Computed values

Within PBE+D3(BJ), beta-BiI (biaxially strained by +4.5% in the (001) plane, cell otherwise fixed) is found to have a strain-induced change in total energy of 20.23 meV atom⁻¹ and an average in-plane stress (tensile positive) of 1.605 GPa. SrSeS in Cc was studied in DFT-r2SCAN, where its minimum optical phonon frequency ω_min at the Γ point (imaginary modes negative) equals 63.03 cm^-1.